DFT results

According to HISS, an O vacancy near the interface of SiO<sub>2</sub>-on-Si(001) (structure model 3) (0.4 Å into the a-SiO<sub>2</sub> from interface 1) (remark: one site in one model; one charge is only metastable; the same calculation in HSE06 missed its lab check) has an E(+2/0) − E<sub>V</sub>, with E<sub>V</sub> of Si of -0.99 eV and an E(+1/0) − E<sub>V</sub>, with E<sub>V</sub> of Si of -2.36 eV.